Calculated properties

compound; space group; functional; remark; result; observed
tetragonal Cs4Na3CaSbTe3; P4/nmm, #129; r2SCAN+rVV10; -; total magnetic moment per atom 0.0 μB/atom; -
tetragonal Ti4NiCd4(001) surface; I4/mmm, #139; r2SCAN; -; surface energy γ 0.7 J/m²; -
tetragonal NdCuCl4; I41/a, #88; r2SCAN+rVV10; 4f moments left out; total magnetic moment per atom 0.0 μB/atom; -
rhombohedral Rb2MgZn2Si2H12; R-3m, #166; r2SCAN; -; incompressibility 10 GPa; -
trigonal magnesium bismuthate; P-31m, #162; HSE06; -; calculated E_gap 1.9 eV; Bi2MgO6 (P42/mnm): band gap 1.8 eV (approximate, n-type conducting)
paraelectric barium aluminum oxide; -; r2SCAN; -; r2SCAN electronic dielectric constant 2.86; -
orthorhombic WCoP; Pnma, #62; r2SCAN+rVV10; -; atomic volume 12 Å³ per atom; -
B1 magnesium telluride; -; DD-r2SCANH with spin-orbit coupling; -; calculated E_gap 1.3 eV; MgTe (phase not stated): band gap 3.5 eV (approximate)
orthorhombic Cu4S3; P21212, #18; r2SCAN; -; incompressibility 93 GPa; -
triclinic YBiSc2(BO3)4; P1, #1; HSEsol; -; total magnetic moment per atom 0.0 μB/atom; -
tetragonal Zr3Al; I4/mmm, #139; r2SCAN; -; E_form -0.3 eV/atom; -
hexagonal Na4Mg2Sn6B9N9Se16; P-6m2, #187; r2SCAN+rVV10, for its lowest face; -; E_surf 0.12 J/m²; -